First-principles data

- C8H32Mg2N2O24 in P-1: r2SCAN+rVV10 O 2p orbital occupancy per atom 5.0, centroid of the occupied O 2p PDOS (E_VBM = 0) -3.45 eV
- ZnCo2CrC in #123: r²SCAN C 2p orbital occupancy per atom 3.5, centre of gravity of the occupied C 2p states with respect to the Fermi energy -5.52 eV
- Pb3Na2S4 in #12: r2SCAN+rVV10 Pb 6s orbital occupancy per atom 1.9, centroid of the occupied Pb 6s PDOS (E_VBM = 0) -6.83 eV, Pb 6p orbital occupancy per atom 1.6, S 3p orbital occupancy per atom 4.9, centroid of the occupied S 3p PDOS (E_VBM = 0) -1.90 eV
- Cs2PtVS4 in Fddd: r2SCAN+rVV10 S 3p orbital occupancy per atom 4.7, centroid of the occupied S 3p PDOS (E_VBM = 0) -3.24 eV
- UNiSrSe3 in #63: r²SCAN Ni 3d orbital occupancy per atom 8.9, centroid of the occupied Ni 3d PDOS (E_VBM = 0) -1.32 eV, U 6d orbital occupancy per atom 2.5, U 5f orbital occupancy per atom 3.0, centroid of the occupied U 5f PDOS (E_VBM = 0) -0.82 eV, Se 4p orbital occupancy per atom 4.7
- ScMgRhPd in F-43m: r²SCAN Sc 3d orbital occupancy per atom 1.8, centre of gravity of the occupied Sc 3d states with respect to the Fermi energy -2.77 eV, Rh 4d orbital occupancy per atom 8.7, centre of gravity of the occupied Rh 4d states with respect to the Fermi energy -2.58 eV, Pd 4d orbital occupancy per atom 9.4, centre of gravity of the occupied Pd 4d states with respect to the Fermi energy -3.84 eV
- Bi2Sn3AgCa3 in #189: r2SCAN+rVV10 Ag 4d orbital occupancy per atom 9.8, centre of gravity of the occupied Ag 4d states with respect to the Fermi energy -5.48 eV, Sn 5s orbital occupancy per atom 1.7, centre of gravity of the occupied Sn 5s states with respect to the Fermi energy -7.04 eV, Sn 5p orbital occupancy per atom 3.0, centre of gravity of the occupied Sn 5p states with respect to the Fermi energy -2.76 eV
- C2O3F6 in P-1: r2SCAN+rVV10 C 2p orbital occupancy per atom 1.1, centroid of the occupied C 2p PDOS (E_VBM = 0) -7.81 eV, O 2p orbital occupancy per atom 4.0, centroid of the occupied O 2p PDOS (E_VBM = 0) -3.43 eV, F 2p orbital occupancy per atom 5.3, centroid of the occupied F 2p PDOS (E_VBM = 0) -4.38 eV
- UTlF5 in #14: r2SCAN+U Tl 6s orbital occupancy per atom 1.9, centroid of the occupied Tl 6s PDOS (E_VBM = 0) -3.42 eV, Tl 6p orbital occupancy per atom 0.4, centroid of the occupied Tl 6p PDOS (E_VBM = 0) -4.93 eV, U 6d orbital occupancy per atom 1.1, centroid of the occupied U 6d PDOS (E_VBM = 0) -5.79 eV
- AlLa4Te3 in #13: r2SCAN+rVV10 Te 5s orbital occupancy per atom 1.6, centre of gravity of the occupied Te 5s states with respect to the Fermi energy -11.93 eV, Te 5p orbital occupancy per atom 4.4, centre of gravity of the occupied Te 5p states with respect to the Fermi energy -3.65 eV
- W2CuHoO8 in #13: r²SCAN Ho 5d orbital occupancy per atom 1.1, centroid of the occupied Ho 5d PDOS (E_VBM = 0) -5.82 eV, Cu 3d orbital occupancy per atom 9.7, centroid of the occupied Cu 3d PDOS (E_VBM = 0) -0.80 eV, W 5d orbital occupancy per atom 3.1, centroid of the occupied W 5d PDOS (E_VBM = 0) -6.65 eV
- YSc3Al4 in Pmma: r²SCAN Y 4d orbital occupancy per atom 2.4, centre of gravity of the occupied Y 4d states with respect to the Fermi energy -2.09 eV, Sc 3d orbital occupancy per atom 1.9, centre of gravity of the occupied Sc 3d states with respect to the Fermi energy -1.71 eV, Al 3p orbital occupancy per atom 2.4, centre of gravity of the occupied Al 3p states with respect to the Fermi energy -2.54 eV
- PtV2Ge in #123: r²SCAN Ge 4p orbital occupancy per atom 3.1, centre of gravity of the occupied Ge 4p states with respect to the Fermi energy -4.31 eV
- Pt2NiMg3 in #65: r²SCAN Ni 3d orbital occupancy per atom 9.1, centre of gravity of the occupied Ni 3d states with respect to the Fermi energy -1.40 eV, Pt 5d orbital occupancy per atom 9.4, centre of gravity of the occupied Pt 5d states with respect to the Fermi energy -3.37 eV
- BiMg2InO6 in R3: r²SCAN In 5p orbital occupancy per atom 0.7, centroid of the occupied In 5p PDOS (E_VBM = 0) -2.73 eV, O 2p orbital occupancy per atom 5.1, centroid of the occupied O 2p PDOS (E_VBM = 0) -1.64 eV
- Ag4KF7 in #8: r²SCAN K 3p orbital occupancy per atom 6.0, centroid of the occupied K 3p PDOS (E_VBM = 0) -11.33 eV, Ag 4d orbital occupancy per atom 9.6, centroid of the occupied Ag 4d PDOS (E_VBM = 0) -1.79 eV, F 2p orbital occupancy per atom 5.7, centroid of the occupied F 2p PDOS (E_VBM = 0) -3.57 eV
- BiScRuO6 in P-31c: r²SCAN Bi 6s orbital occupancy per atom 1.6, centre of gravity of the occupied Bi 6s states with respect to the Fermi energy -8.69 eV, Bi 6p orbital occupancy per atom 1.1, centre of gravity of the occupied Bi 6p states with respect to the Fermi energy -4.77 eV, Sc 3d orbital occupancy per atom 1.2, centre of gravity of the occupied Sc 3d states with respect to the Fermi energy -3.57 eV
- BaSrCeCrO6 in P1: r2SCAN+U Ba 5p orbital occupancy per atom 5.9, centroid of the occupied Ba 5p PDOS (E_VBM = 0) -10.84 eV, Ce 5d orbital occupancy per atom 1.6, centroid of the occupied Ce 5d PDOS (E_VBM = 0) -3.01 eV, Ce 4f orbital occupancy per atom 0.9, centroid of the occupied Ce 4f PDOS (E_VBM = 0) -1.65 eV
- Y5AlGe2 in I4/mcm: r²SCAN Y 4d orbital occupancy per atom 2.0, centre of gravity of the occupied Y 4d states with respect to the Fermi energy -1.79 eV, Al 3p orbital occupancy per atom 2.8, centre of gravity of the occupied Al 3p states with respect to the Fermi energy -1.41 eV, Ge 4s orbital occupancy per atom 1.3, centre of gravity of the occupied Ge 4s states with respect to the Fermi energy -8.53 eV
- V2FeAgO7 in #2: r2SCAN+U O 2p orbital occupancy per atom 4.9, centroid of the occupied O 2p PDOS (E_VBM = 0) -3.27 eV
- Zr2Rh5As in Pbam: r²SCAN Zr 4d orbital occupancy per atom 2.8, centre of gravity of the occupied Zr 4d states with respect to the Fermi energy -3.48 eV, Rh 4d orbital occupancy per atom 8.3, centre of gravity of the occupied Rh 4d states with respect to the Fermi energy -2.94 eV, As 4s orbital occupancy per atom 1.5, centre of gravity of the occupied As 4s states with respect to the Fermi energy -12.74 eV
- Sn3Gd5 in #193: r²SCAN Gd 5d orbital occupancy per atom 2.1, centre of gravity of the occupied Gd 5d states with respect to the Fermi energy -1.57 eV, Gd 4f orbital occupancy per atom 7.0, centre of gravity of the occupied Gd 4f states with respect to the Fermi energy -5.55 eV, Sn 5s orbital occupancy per atom 1.3, centre of gravity of the occupied Sn 5s states with respect to the Fermi energy -7.15 eV
- Cs3BaHg2Cl9 in P-3m1: r2SCAN+rVV10 Cl 3p orbital occupancy per atom 5.7, centroid of the occupied Cl 3p PDOS (E_VBM = 0) -1.53 eV
- In3TlNa2I6 in #12: r2SCAN+rVV10 Tl 6s orbital occupancy per atom 2.0, centroid of the occupied Tl 6s PDOS (E_VBM = 0) -4.72 eV, Tl 6p orbital occupancy per atom 1.0, In 5s orbital occupancy per atom 2.0, centroid of the occupied In 5s PDOS (E_VBM = 0) -3.08 eV, In 5p orbital occupancy per atom 1.0